Simulation summary

monoclinic Ag1 Ni1 Zn4 in C2/m, (100) surface plane, 4.3 Å film by HSE06 hybrid DFT -> calculated bandgap energy 0.00 eV